Simulation summary

Within r²SCAN+rVV10, C36H36N2O3Zn [C2] is found to have an energy offset between the first and second valence bands of 0.08 eV. Within r²SCAN+rVV10, C11H7ClO3 [P-1] is found to have an energy offset between the first and second valence bands of 0.27 eV.